Simulation summary

CoFeNi4S8 in I-4m2 by AM05 -> D(E) averaged from about 0.4 eV below to about 0.4 eV above EF 0.550 states/eV per atom